Relaxed structures from a DFT study of these cases:
- dicobalt hexacarbonyl tert-butylacetylene adsorbed on a full inhibitor layer of butanethiol (bound by BuSH → C4H9S* + ½ H2; 5.7 per nm²) on bare Ru(0001)
- the reaction CCTBA → Co2(CO)5(C6H10)* + CO* (CCTBA = dicobalt hexacarbonyl tert-butylacetylene) at a full inhibitor layer of butanethiol (bound by BuSH → C4H9S* + ½ H2; 5.7 per nm²) on bare Ru(0001)
- the reaction CCTBA → C12H9Co2O6* + H* (by C-H scission; CCTBA = dicobalt hexacarbonyl tert-butylacetylene) at a full inhibitor layer of butanethiol (bound by BuSH → C4H9S* + ½ H2; 5.7 per nm²) on bare Ru(0001)
- the reaction [C4H9S]* + CCTBA → [C4H9S]Co2(CO)5(C6H10)* + CO (CCTBA = dicobalt hexacarbonyl tert-butylacetylene) at a full inhibitor layer of butanethiol (bound by BuSH → C4H9S* + ½ H2; 5.7 per nm²) on bare Ru(0001)
- dicobalt hexacarbonyl tert-butylacetylene adsorbed on a full inhibitor layer of butanethiol (bound by BuSH → C4H9S* + ½ H2; 5.7 per nm²), less one molecule per cell, on bare Ru(0001)
- the reaction CCTBA → Co2(CO)5(C6H10)* + CO* (CCTBA = dicobalt hexacarbonyl tert-butylacetylene) at a full inhibitor layer of butanethiol (bound by BuSH → C4H9S* + ½ H2; 5.7 per nm²), less one molecule per cell, on bare Ru(0001)
- the reaction CCTBA → C12H9Co2O6* + H* (by C-H scission; CCTBA = dicobalt hexacarbonyl tert-butylacetylene) at a full inhibitor layer of butanethiol (bound by BuSH → C4H9S* + ½ H2; 5.7 per nm²), less one molecule per cell, on bare Ru(0001)
- the reaction [C4H9S]* + CCTBA → [C4H9S]Co2(CO)5(C6H10)* + CO (CCTBA = dicobalt hexacarbonyl tert-butylacetylene) at a full inhibitor layer of butanethiol (bound by BuSH → C4H9S* + ½ H2; 5.7 per nm²), less one molecule per cell, on bare Ru(0001)

They can include metastable forms and reference structures, such as a clean host or a free molecule. Learned potentials proposed many of the starting structures, and made any amorphous part.

A slab (C48Co2H91O6Ru100S9), relaxed in r2SCAN+rVV10 with the first 50 atoms held:
256
Lattice="13.485 0 0 -6.7425 11.6784 0 0 0 32.5" pbc="T T F"
Ru 0 1.557 6
Ru 2.697 1.557 6
Ru 5.394 1.557 6
Ru 8.091 1.557 6
Ru 10.788 1.557 6
Ru -1.349 3.893 6
Ru 1.348 3.893 6
Ru 4.045 3.893 6
Ru 6.742 3.893 6
Ru 9.439 3.893 6
Ru -2.697 6.229 6
Ru 0 6.229 6
Ru 2.697 6.229 6
Ru 5.394 6.229 6
Ru 8.091 6.229 6
Ru -4.046 8.564 6
Ru -1.349 8.564 6
Ru 1.348 8.564 6
Ru 4.045 8.564 6
Ru 6.742 8.564 6
Ru -5.394 10.9 6
Ru -2.697 10.9 6
Ru 0 10.9 6
Ru 2.697 10.9 6
Ru 5.394 10.9 6
Ru 1.348 0.779 8.126
Ru 4.045 0.779 8.126
Ru 6.742 0.779 8.126
Ru 9.439 0.779 8.126
Ru 12.136 0.779 8.126
Ru 0 3.114 8.126
Ru 2.697 3.114 8.126
Ru 5.394 3.114 8.126
Ru 8.091 3.114 8.126
Ru 10.788 3.114 8.126
Ru -1.349 5.45 8.126
Ru 1.348 5.45 8.126
Ru 4.045 5.45 8.126
Ru 6.742 5.45 8.126
Ru 9.439 5.45 8.126
Ru -2.697 7.786 8.126
Ru 0 7.786 8.126
Ru 2.697 7.786 8.126
Ru 5.394 7.786 8.126
Ru 8.091 7.786 8.126
Ru -4.046 10.121 8.126
Ru -1.349 10.121 8.126
Ru 1.348 10.121 8.126
Ru 4.045 10.121 8.126
Ru 6.742 10.121 8.126
Ru 5.388 1.556 10.238
Ru 8.088 1.551 10.239
Ru 10.783 1.559 10.239
Ru -1.358 3.895 10.249
Ru 6.734 3.9 10.245
Ru -2.701 6.234 10.232
Ru -0.009 6.223 10.232
Ru 8.089 6.23 10.243
Ru -4.051 8.57 10.24
Ru -1.347 8.557 10.242
Ru 1.354 8.555 10.247
Ru 4.052 8.564 10.235
Ru -2.708 10.903 10.238
Ru 0.004 10.905 10.244
Ru 2.702 10.901 10.231
Ru 0.01 1.555 10.26
Ru 2.69 1.568 10.251
Ru 1.356 3.883 10.251
Ru 4.041 3.892 10.254
Ru 9.445 3.895 10.251
Ru 2.697 6.231 10.258
Ru 5.401 6.241 10.252
Ru 6.736 8.571 10.268
Ru -5.391 10.904 10.266
Ru 5.399 10.9 10.258
Ru 1.352 0.785 12.346
Ru 4.055 0.774 12.294
Ru 6.77 0.774 12.315
Ru 9.434 0.77 12.294
Ru 12.126 0.781 12.316
Ru -0.007 3.139 12.321
Ru 5.396 3.094 12.313
Ru 8.07 3.15 12.294
Ru 10.775 3.114 12.319
Ru -1.338 5.438 12.305
Ru 4.048 5.424 12.311
Ru 9.411 5.437 12.323
Ru 1.333 5.478 12.296
Ru 6.756 5.463 12.285
Ru -2.68 7.747 12.309
Ru 0.007 7.795 12.317
Ru 2.702 7.771 12.322
Ru 8.088 7.777 12.319
Ru -4.019 10.121 12.328
Ru -1.339 10.117 12.297
Ru 1.344 10.131 12.31
Ru 4.044 10.116 12.314
Ru 2.686 3.146 12.353
Ru 5.427 7.771 12.35
Ru 6.748 10.175 12.351
S -4.025 8.488 14.024
S 4.022 8.57 14.02
S 0.015 9.325 14.034
S 5.365 1.497 14.054
S 10.656 1.569 14.07
S -0.172 4.614 14.128
S 3.601 4.293 14.285
S 8.483 4.407 14.252
S -5.871 11.316 14.32
H 6.212 4.631 15.125
H 7.061 6.188 15.137
H 2.08 5.995 15.203
H -0.083 1.624 15.314
H -2.215 4.248 15.316
H 8.654 1.382 15.363
C 7.162 5.121 15.359
H 3.508 1.693 15.502
C -0.048 0.58 15.631
C 9.703 1.238 15.636
C 2.855 5.34 15.608
H 12.414 0.2 15.668
C 4.5 1.265 15.671
C -1.204 4.478 15.655
H 4.389 0.182 15.78
H 9.876 0.172 15.811
C -4.528 8.207 15.772
H 7.885 8.42 15.776
C 3.829 8.843 15.833
C 0.15 9.113 15.848
H 3.707 5.955 15.921
H -1.595 6.563 15.914
H 9.11 7.136 15.934
H 3.201 9.734 15.915
H 5.755 9.759 15.945
H 0.988 8.429 16.002
H -0.768 8.603 16.148
H -0.391 11.155 16.11
H -0.808 3.623 16.209
H 3.275 7.987 16.221
H 1.308 10.846 16.359
H 1.399 4.042 16.506
C -1.143 5.743 16.485
H 5.723 8.085 16.46
C 5.171 9.029 16.513
H 9.863 3.122 16.634
H -3.926 10.109 16.551
C 0.309 10.446 16.554
H 5.228 2.997 16.692
H -0.095 6.018 16.652
C 5.208 1.911 16.842
C 10.113 2.075 16.825
C 2.366 4.49 16.763
C 7.593 4.873 16.796
H -2.73 8.838 16.775
C -3.804 9.05 16.799
H 1.692 0.778 16.877
H 6.254 1.583 16.883
H 3.057 3.654 16.917
H 8.641 5.175 16.913
C 0.666 0.401 16.961
H 11.196 2.029 16.961
H 7.565 3.797 17.006
H -5.989 11.009 17.185
H 6.797 6.695 17.585
H 5.702 5.333 17.728
H -2.929 5.541 17.673
C -1.846 5.573 17.833
C 6.756 5.627 17.82
H -0.099 2.177 17.904
H 1.678 6.194 17.896
H 8.333 1.665 17.966
C 5.016 9.475 17.968
H 4.369 10.361 17.995
C -0.047 1.101 18.115
C 9.42 1.607 18.103
H 3.442 1.813 18.062
C 2.264 5.281 18.064
C 0.064 10.338 18.057
H 12.402 0.749 18.162
C 4.507 1.57 18.155
C -4.366 8.765 18.192
H 8.032 8.91 18.166
H -0.957 9.981 18.223
H 4.556 0.488 18.315
H 9.644 0.546 18.274
H -1.582 4.6 18.264
H 1.066 8.428 18.312
H 3.268 5.617 18.35
H -4.213 7.706 18.43
H -1.658 7.663 18.386
H 5.986 9.804 18.354
H 3.528 7.978 18.482
H 0.114 11.338 18.503
H 2.066 9.831 18.704
C -1.495 6.675 18.822
C 1.053 9.425 18.762
C 4.454 8.394 18.88
H 0.63 4.16 18.95
H 5.163 7.571 18.995
H -3.892 10.694 19.05
H -0.443 6.616 19.116
H 5.007 3.386 19.223
H 9.603 3.482 19.173
C 1.649 4.472 19.193
C 7.248 5.405 19.244
C 9.832 2.424 19.32
H 8.288 5.726 19.346
C -3.764 9.635 19.284
H 1.666 1.178 19.449
C 5.093 2.304 19.351
H 2.234 3.569 19.39
H -2.696 9.447 19.405
C 0.617 0.873 19.465
H 6.154 2.069 19.477
H 10.908 2.343 19.499
H 7.202 4.35 19.52
H -2.096 6.61 19.732
H -6.154 11.494 19.742
H 0.801 9.303 19.815
H 4.234 8.788 19.873
H 6.657 5.966 19.971
H 1.605 5.048 20.118
H 9.317 2.089 20.222
H 0.119 1.439 20.255
H 4.583 2.034 20.279
H -4.236 9.448 20.25
H 2.197 7.335 20.399
H 4.233 5.268 21.02
C 2.131 7.346 21.475
O -0.736 4.86 21.725
O 1.633 11.163 21.652
O -1.211 9.248 21.795
H 2.217 4.06 22
C 4.598 5.458 22.033
H 5.19 6.375 22.019
C -0.169 5.776 22.116
C 2.007 10.184 22.113
C -0.49 8.447 22.18
H 5.257 4.635 22.321
O 5.474 9.112 22.357
C 4.357 8.918 22.523
C 2.554 6.71 22.572
Co 0.649 7.198 22.736
Co 2.648 8.674 22.813
C 2.621 4.261 22.993
C 3.426 5.569 23.02
H 3.275 3.43 23.269
H 1.794 4.296 23.704
C 3.951 5.797 24.438
H 4.584 6.685 24.484
C 0.383 6.952 24.48
C 2.632 8.903 24.577
H 4.543 4.937 24.759
H 3.128 5.926 25.143
O 0.219 6.759 25.595
O 2.631 9.05 25.711

A slab (C48Co2H91O6Ru100S9), relaxed in r2SCAN+rVV10 with the first 50 atoms held:
256
Lattice="13.485 0 0 -6.7425 11.6784 0 0 0 32.5" pbc="T T F"
Ru 0 1.557 6
Ru 2.697 1.557 6
Ru 5.394 1.557 6
Ru 8.091 1.557 6
Ru 10.788 1.557 6
Ru -1.349 3.893 6
Ru 1.348 3.893 6
Ru 4.045 3.893 6
Ru 6.742 3.893 6
Ru 9.439 3.893 6
Ru -2.697 6.229 6
Ru 0 6.229 6
Ru 2.697 6.229 6
Ru 5.394 6.229 6
Ru 8.091 6.229 6
Ru -4.046 8.564 6
Ru -1.349 8.564 6
Ru 1.348 8.564 6
Ru 4.045 8.564 6
Ru 6.742 8.564 6
Ru -5.394 10.9 6
Ru -2.697 10.9 6
Ru 0 10.9 6
Ru 2.697 10.9 6
Ru 5.394 10.9 6
Ru 1.348 0.779 8.126
Ru 4.045 0.779 8.126
Ru 6.742 0.779 8.126
Ru 9.439 0.779 8.126
Ru 12.136 0.779 8.126
Ru 0 3.114 8.126
Ru 2.697 3.114 8.126
Ru 5.394 3.114 8.126
Ru 8.091 3.114 8.126
Ru 10.788 3.114 8.126
Ru -1.349 5.45 8.126
Ru 1.348 5.45 8.126
Ru 4.045 5.45 8.126
Ru 6.742 5.45 8.126
Ru 9.439 5.45 8.126
Ru -2.697 7.786 8.126
Ru 0 7.786 8.126
Ru 2.697 7.786 8.126
Ru 5.394 7.786 8.126
Ru 8.091 7.786 8.126
Ru -4.046 10.121 8.126
Ru -1.349 10.121 8.126
Ru 1.348 10.121 8.126
Ru 4.045 10.121 8.126
Ru 6.742 10.121 8.126
Ru 8.098 1.547 10.25
Ru 2.687 1.57 10.248
Ru 5.393 1.555 10.239
Ru 10.784 1.558 10.239
Ru -1.354 3.894 10.242
Ru 6.728 3.9 10.248
Ru 9.45 3.894 10.247
Ru -2.698 6.23 10.238
Ru -0.004 6.224 10.232
Ru 5.393 6.242 10.239
Ru 8.085 6.231 10.237
Ru -4.049 8.57 10.236
Ru -1.345 8.555 10.243
Ru 1.353 8.555 10.248
Ru 4.053 8.567 10.236
Ru -2.708 10.902 10.238
Ru 0.006 10.904 10.242
Ru 2.703 10.902 10.249
Ru 0.009 1.555 10.264
Ru 1.358 3.887 10.257
Ru 4.041 3.893 10.259
Ru 2.696 6.227 10.253
Ru 6.737 8.569 10.264
Ru -5.393 10.907 10.262
Ru 5.398 10.901 10.26
Ru 1.356 0.783 12.345
Ru 4.052 0.773 12.286
Ru 6.771 0.761 12.308
Ru 9.422 0.769 12.324
Ru 12.13 0.785 12.318
Ru -0.013 3.14 12.322
Ru 5.392 3.087 12.319
Ru 8.065 3.134 12.293
Ru 10.788 3.116 12.306
Ru -1.325 5.434 12.29
Ru 4.047 5.424 12.315
Ru 6.783 5.449 12.298
Ru 1.313 5.493 12.311
Ru 9.426 5.452 12.311
Ru -2.673 7.748 12.31
Ru 0.004 7.821 12.315
Ru 2.701 7.764 12.32
Ru 5.429 7.768 12.339
Ru 8.096 7.787 12.314
Ru -4.019 10.117 12.324
Ru -1.349 10.106 12.293
Ru 1.354 10.116 12.313
Ru 4.052 10.107 12.319
Ru 6.752 10.173 12.348
Ru 2.684 3.142 12.357
S 5.391 1.426 14.037
S -4.02 8.488 14.03
S 4.028 8.546 14.017
S 10.673 1.622 14.054
S 8.088 4.64 14.13
S 0.002 9.36 14.087
S -0.067 4.63 14.17
S 3.66 4.235 14.273
S -5.849 11.288 14.302
H -2.237 4.381 15.189
H -1.752 6.072 15.159
H -0.082 1.576 15.327
H 6.06 4.656 15.417
C -1.413 5.063 15.405
H 2.1 5.767 15.387
H 6.844 6.247 15.402
H 12.42 0.13 15.628
C -0.044 0.521 15.611
H 3.646 1.422 15.629
C 7.013 5.177 15.552
H 0.878 7.748 15.606
C 4.659 1.012 15.674
H 9.51 2.829 15.73
C 2.966 5.18 15.701
C 0.061 8.469 15.7
H -2.149 11.598 15.681
H 8.731 0.426 15.803
C 10.19 1.975 15.809
H -0.879 7.914 15.755
C -4.51 8.228 15.787
H 7.919 8.511 15.816
C 3.8 8.772 15.83
H 9.06 7.148 15.936
H 3.209 9.686 15.915
H 3.783 5.859 15.971
H 5.765 9.591 16.009
H 3.2 7.928 16.174
H 11.108 2.284 16.317
C 9.518 0.79 16.475
H 5.64 7.911 16.5
C 5.131 8.881 16.55
H 1.745 3.667 16.607
H -3.79 10.079 16.591
H 3.501 11.654 16.581
H 5.52 2.654 16.744
H -2.642 8.752 16.725
H 6.483 1.185 16.779
C 5.458 1.562 16.833
C 2.65 4.238 16.849
C -0.911 4.958 16.827
C -3.704 9.009 16.805
H 1.177 9.956 16.769
C 0.657 0.308 16.942
H 1.683 0.693 16.885
H 3.459 3.505 16.949
C 7.675 4.872 16.878
H 8.716 5.212 16.855
C 0.245 9.392 16.885
H -0.564 10.133 16.914
H 7.71 3.787 17.025
H -0.546 3.942 17.017
H -0.054 5.626 16.962
H -5.998 10.911 17.139
H -2.367 6.322 17.622
H 8.247 1.991 17.716
H 10.637 4.639 17.704
C 8.914 1.133 17.84
C -1.995 5.313 17.84
H -0.119 2.053 17.926
H 6.949 6.612 17.904
C 4.967 9.317 18.005
H 4.447 10.281 18.028
H 12.357 0.635 18.074
C -0.088 0.97 18.093
H 3.757 1.424 18.141
H 5.922 5.201 18.092
C 6.97 5.527 18.06
H 1.748 5.772 18.066
H 1.014 7.794 18.09
H 8.272 0.302 18.153
C 4.827 1.181 18.17
C 2.484 4.968 18.178
C 0.277 8.601 18.188
C -4.203 8.711 18.219
H 4.884 0.094 18.293
H -0.69 8.104 18.332
H 8.203 8.906 18.264
H 3.43 5.46 18.433
H -4.085 7.64 18.423
H 3.234 8.075 18.439
H 5.955 9.496 18.441
H 10.582 2.256 18.688
C 4.211 8.315 18.866
C 9.907 1.438 18.954
H 4.769 7.38 18.964
H 1.122 3.539 19.071
H -3.67 10.593 19.145
H 10.519 0.565 19.193
H 5.412 2.962 19.259
C 2.06 4.044 19.309
C -1.504 5.233 19.279
H 8.715 5.51 19.339
H -2.415 9.357 19.267
C -3.495 9.525 19.292
H 1.611 9.899 19.293
C 5.473 1.874 19.362
C 7.664 5.212 19.378
H -0.632 5.876 19.435
C 0.619 9.453 19.398
C 0.521 0.671 19.455
H 1.565 0.994 19.499
H 6.529 1.609 19.453
H 2.814 3.274 19.493
H -1.207 4.214 19.538
H -0.097 10.269 19.534
H 7.634 4.141 19.593
H -6.243 11.276 19.666
H 9.384 1.724 19.869
H 4.039 8.707 19.868
H -2.275 5.54 19.989
H 1.909 4.595 20.239
H 7.199 5.736 20.214
H -0.018 1.18 20.257
H 4.981 1.6 20.298
H 0.621 8.859 20.314
H -3.849 9.264 20.29
H 2.335 6.99 20.629
H 4.417 4.875 20.933
C 2.454 7.014 21.701
H 5.546 5.913 21.821
C 4.918 5.024 21.893
O 2.154 10.836 21.939
O 5.971 8.609 21.968
H 5.568 4.165 22.078
H 2.48 3.736 22.176
O -0.395 4.693 22.312
C 4.895 8.474 22.34
C 2.565 9.845 22.337
C 0.24 5.578 22.664
C 3.025 6.354 22.717
O -0.711 9.106 22.783
C 0.041 8.259 22.946
Co 3.254 8.308 22.925
C 3.895 5.169 23.029
C 3.034 3.899 23.102
Co 1.207 6.937 23.202
H 3.68 3.034 23.269
H 2.322 3.958 23.926
H 5.298 6.207 24.326
C 4.622 5.351 24.362
H 5.211 4.46 24.59
C 3.545 8.525 24.667
C 1.235 6.634 24.957
H 3.914 5.507 25.177
O 3.733 8.661 25.786
O 1.256 6.399 26.075

A slab (C44Co2H82O6Ru100S8), relaxed in r2SCAN+rVV10 with the first 50 atoms held:
242
Lattice="13.485 0 0 -6.7425 11.6784 0 0 0 32.5" pbc="T T F"
Ru 0 1.557 6
Ru 2.697 1.557 6
Ru 5.394 1.557 6
Ru 8.091 1.557 6
Ru 10.788 1.557 6
Ru -1.349 3.893 6
Ru 1.348 3.893 6
Ru 4.045 3.893 6
Ru 6.742 3.893 6
Ru 9.439 3.893 6
Ru -2.697 6.229 6
Ru 0 6.229 6
Ru 2.697 6.229 6
Ru 5.394 6.229 6
Ru 8.091 6.229 6
Ru -4.046 8.564 6
Ru -1.349 8.564 6
Ru 1.348 8.564 6
Ru 4.045 8.564 6
Ru 6.742 8.564 6
Ru -5.394 10.9 6
Ru -2.697 10.9 6
Ru 0 10.9 6
Ru 2.697 10.9 6
Ru 5.394 10.9 6
Ru 1.348 0.779 8.126
Ru 4.045 0.779 8.126
Ru 6.742 0.779 8.126
Ru 9.439 0.779 8.126
Ru 12.136 0.779 8.126
Ru 0 3.114 8.126
Ru 2.697 3.114 8.126
Ru 5.394 3.114 8.126
Ru 8.091 3.114 8.126
Ru 10.788 3.114 8.126
Ru -1.349 5.45 8.126
Ru 1.348 5.45 8.126
Ru 4.045 5.45 8.126
Ru 6.742 5.45 8.126
Ru 9.439 5.45 8.126
Ru -2.697 7.786 8.126
Ru 0 7.786 8.126
Ru 2.697 7.786 8.126
Ru 5.394 7.786 8.126
Ru 8.091 7.786 8.126
Ru -4.046 10.121 8.126
Ru -1.349 10.121 8.126
Ru 1.348 10.121 8.126
Ru 4.045 10.121 8.126
Ru 6.742 10.121 8.126
Ru 5.389 1.559 10.238
Ru 8.094 1.553 10.246
Ru 10.789 1.559 10.235
Ru -1.359 3.891 10.243
Ru 6.738 3.9 10.249
Ru -2.706 6.243 10.232
Ru -0.006 6.224 10.232
Ru -4.046 8.57 10.237
Ru 4.053 8.563 10.233
Ru -2.7 10.906 10.234
Ru 0.005 10.905 10.248
Ru 2.704 10.905 10.236
Ru 0.006 1.544 10.257
Ru 2.684 1.56 10.257
Ru 1.359 3.883 10.252
Ru 4.043 3.889 10.258
Ru 9.446 3.896 10.256
Ru 2.698 6.228 10.261
Ru 5.4 6.234 10.25
Ru 8.094 6.231 10.254
Ru -1.357 8.556 10.257
Ru 1.354 8.556 10.251
Ru 6.744 8.565 10.26
Ru -5.389 10.908 10.25
Ru 5.395 10.901 10.264
Ru 1.35 0.776 12.303
Ru 4.029 0.766 12.315
Ru 6.783 0.776 12.316
Ru 9.456 0.766 12.31
Ru 0.011 3.116 12.315
Ru 5.409 3.1 12.319
Ru 10.788 3.1 12.325
Ru 8.086 3.16 12.313
Ru -1.353 5.446 12.294
Ru 4.041 5.418 12.324
Ru 9.427 5.427 12.322
Ru 1.325 5.468 12.307
Ru 6.746 5.466 12.284
Ru -2.7 7.768 12.331
Ru 0.002 7.799 12.321
Ru 2.698 7.767 12.323
Ru 5.43 7.765 12.339
Ru 8.071 7.793 12.335
Ru -4.04 10.139 12.308
Ru -1.341 10.115 12.306
Ru 1.344 10.132 12.317
Ru 4.047 10.118 12.317
Ru 6.761 10.159 12.288
Ru 12.18 0.747 12.353
Ru 2.698 3.138 12.365
S 5.376 1.494 14.031
S 4.06 8.553 14.005
S 0.011 9.321 14.049
S 10.74 1.546 14.08
S -0.156 4.625 14.057
S -4.092 8.639 14.072
S 3.569 4.283 14.314
S 8.629 4.389 14.273
H 7.042 6.217 14.749
H -4.283 11.425 14.918
H -5.868 10.729 15.079
H 2.272 6.14 15.221
C 7.355 5.303 15.271
H 8.759 1.489 15.393
H 6.486 4.649 15.371
H 5.135 10.676 15.445
H -1.923 4 15.466
C 2.587 5.167 15.608
C -4.906 10.828 15.597
C 9.791 1.242 15.656
H 3.731 1.852 15.681
C -0.965 4.466 15.695
H -1.742 6.453 15.728
C -4.277 9.459 15.746
H 9.865 0.162 15.798
C 4.718 1.389 15.752
H 1.698 4.563 15.794
C 4.078 8.857 15.817
H 4.592 0.32 15.949
H 1.537 1.854 15.933
C 0.088 9.127 15.878
H 3.075 9.229 16.047
H 0.837 8.352 16.062
H 6.132 9.399 16.116
H -0.198 11.226 16.08
H -0.026 1.102 16.16
H -0.891 8.738 16.171
H -3.262 9.511 16.152
C 5.145 9.87 16.189
H -0.359 3.772 16.284
H 4.215 7.887 16.298
C -1.137 5.805 16.376
H 8.87 6.269 16.443
H -4.87 8.779 16.365
H 1.444 10.716 16.351
H 5.697 3.129 16.507
H -0.162 6.29 16.493
C 0.95 1.25 16.633
H 10.222 3.092 16.624
C 7.989 5.635 16.611
C 0.403 10.448 16.553
H 4.346 5.822 16.651
H 6.586 1.64 16.785
C 5.582 2.076 16.784
C 10.271 2.026 16.858
C 3.418 5.283 16.871
C -5.112 11.59 16.902
H 11.317 1.792 17.084
H 8.36 4.708 17.069
H 6.627 7.227 17.113
H 3.72 4.283 17.199
H 2.594 0.071 17.399
H 0.807 1.824 17.552
H -2.761 5.134 17.607
C 7.028 6.316 17.576
C 4.926 10.448 17.584
H 3.901 10.828 17.645
H -5.714 10.99 17.595
C -1.804 5.648 17.739
H 6.169 5.657 17.739
H 2.428 7.003 17.697
H 5.573 11.318 17.713
H 8.361 2.006 17.824
H -2.664 7.633 17.805
C 2.664 5.977 18.001
C 9.396 1.763 18.082
H 3.945 2.385 18.141
C 0.148 10.433 18.059
C 4.963 1.982 18.178
H 1.701 5.473 18.154
H -0.898 10.164 18.248
H 9.405 0.695 18.328
H -1.191 4.998 18.375
C -2.039 6.985 18.424
H 0.273 11.451 18.442
H 4.859 0.928 18.461
H 0.934 8.455 18.523
H -1.098 7.51 18.604
H 4.542 8.566 18.602
H 6.209 9.131 18.729
C 5.165 9.457 18.711
H 2.118 9.751 18.664
H 8.482 7.377 18.789
C 1.067 9.494 18.83
H 5.958 3.761 18.917
C 7.679 6.646 18.912
H 9.742 3.647 19.098
C 5.779 2.727 19.225
H 4.423 6.461 19.182
O -3.478 9.753 19.246
C 9.823 2.576 19.297
C 3.447 5.987 19.308
H 6.751 2.254 19.379
H 8.116 5.749 19.36
H -2.542 6.865 19.385
H 10.86 2.365 19.565
H 6.958 7.051 19.624
H 3.621 4.968 19.661
H 4.936 9.896 19.685
O 12.97 0.862 19.779
H 0.874 9.549 19.902
O 2.023 2.901 20.005
C -4.201 10.193 20.02
H 2.913 6.527 20.092
H 9.199 2.351 20.165
H 5.27 2.753 20.191
C 0.264 0.221 20.324
C 2.462 2.147 20.75
O -1.149 11.442 20.947
Co -5.297 10.918 21.21
C 4.612 0.248 21.285
C 7.24 9.511 21.657
Co 3.103 0.965 21.903
O 6.635 8.583 21.948
H -0.531 2.068 22.196
C 1.506 0.312 22.878
C -4.273 11.067 22.876
H 0.736 2.972 23.036
H 5.558 11.427 23.012
C 3.776 2.053 23.103
C -0.065 2.242 23.167
H -3.781 10.338 23.499
C 0.474 0.944 23.765
H -0.817 2.674 23.831
O 4.246 2.781 23.853
C 6.064 11.626 23.959
H 6.427 10.678 24.361
H 12.077 0.362 24.658
H 1.93 1.955 25.039
C 1.12 1.233 25.129
H 1.518 0.319 25.574
H 0.372 1.648 25.808
